Calculated properties

formula & case & method & remark & result \\
\hline
NH overlayer on C54 TiSi2(131) (mixed Si/Ti termination, a < b < c) & simulation cell of 1.11 nm² in the surface plane & RPBE//rev-vdW-DF2 & not checked against measurements & mean formation energy per adsorbate (0.9 per nm², against NH3(g) and H2(g)) -0.79 eV; mean formation energy per adsorbate (3.6 per nm², against NH3(g) and H2(g)) -0.68 eV; mean formation energy per adsorbate (5.4 per nm², against NH3(g) and H2(g)) -0.59 eV; mean formation energy per adsorbate (7.2 per nm², against NH3(g) and H2(g)) -0.44 eV; mean formation energy per adsorbate (9.0 per nm², against NH3(g) and H2(g)) -0.26 eV \\
layer of N adatoms on the Si-terminated (10-11) surface of hexagonal MoSi2 & simulation cell of 1.07 nm² in the surface plane & rev-vdW-DF2 & not checked against measurements; the surface itself rearranges & mean formation energy per adsorbate (14.1 per nm², against N2(g)) -1.01 eV \\
Br-covered Mo(111) surface (atomic Br adlayer) & simulation cell of 1.2 nm² in the surface plane & r²SCAN+rVV10//rev-vdW-DF2 & - & mean formation energy per adsorbate (0.8 per nm², against Br2(g)) -3.14 eV; mean formation energy per adsorbate (5.0 per nm², against Br2(g)) -3.26 eV; mean formation energy per adsorbate (5.8 per nm², against Br2(g)) -3.27 eV; mean formation energy per adsorbate (6.7 per nm², against Br2(g)) -3.15 eV; mean formation energy per adsorbate (7.5 per nm², against Br2(g)) -2.99 eV; mean formation energy per adsorbate (9.2 per nm², against Br2(g)) -2.57 eV \\
layer of Ru adatoms on the Ru(0001) surface & simulation cell of 1.02 nm² in the surface plane & optB88-vdW//rev-vdW-DF2 & not checked against measurements & mean formation energy per adsorbate (1.0 per nm², against Ru(s)) 1.26 eV; mean formation energy per adsorbate (15.7 per nm², against Ru(s)) 0.00 eV \\